DFT results

Within r2SCAN meta-GGA, Mg substituting for In in TiAl3-type Pd3In (I4/mmm) (1 in 8) is found to have an energy of substitution of 0.2 eV.
Within SG4, Sn substituting for V in V2NAs (P63/mmc) (1 in 16) is found to have an energy of substitution of 5.4 eV.